Calculated properties

formula & space group & theory & remark & result \\
\hline
N2 Nb1 V1 & Pmm2 & PBEsol & - & electronic DOS in a window of about ±0.2 eV centered on the Fermi energy 0.135 states/eV per atom; G_Hill 242.1 GPa; Young's modulus (Voigt–Reuss–Hill average) 586.6 GPa; unscreened plasma energy averaged over polarisation directions 1.681 eV; ρ0λ averaged over transport directions 50.40 10⁻¹⁶ Ω m²; VRH Poisson's ratio 0.211 \\
Al1 Ge1 Y1 & P6̄m2 & r2SCAN & - & calculated density 5.046 g/cm3; mean nearest-neighbour (NN) spacing 2.674 Å; a 4.209 Å; lattice parameter c 4.043 Å; Ge-site bond length averaged over the 3 nearest neighbours 2.430 Å \\
Ru3 W1 & P6₃/mmc & r2SCAN & - & a 5.469 Å; lattice parameter c 4.338 Å; calculated density 14.39 g/cm3; mean nearest-neighbour (NN) spacing 2.682 Å \\
NaYRuH6 & F-43m & PBEsol & - & theoretical E_gap 2.47 eV \\
In1 Na1 S2 & R3m & r2SCAN & - & electron band mass 0.53 mₑ \\
Cs2 Si1 Te4 Zn1 & I4̄2m & PBEsol & - & volume 35.2 A^3/atom \\
Br2 K1 Li4 N1 & R3̄m & r2SCAN & - & heat of formation -1.15 eV/atom \\
WMo & Fd-3m & HSE06 & doubtful & electronic DOS in a window of about ±0.2 eV centered on the Fermi energy 0.427 states/eV per atom; ⟨vF⟩ 5.047 10⁵ m/s \\